According to DFT (PBEsol), rhombohedral VInO₂ [R3̄m] has a magnetic moment per atom of 0.41 μ_B/atom.